{"formula": "InSnSb", "sg": "I4mm", "xc": "r²SCAN", "compression modulus [GPa]": 28}
{"formula": "Cd₇HgS₆Se₂", "sg": "P3m1", "xc": "PET-OMat-S (machine-learned potential)", "compression modulus [GPa]": 50}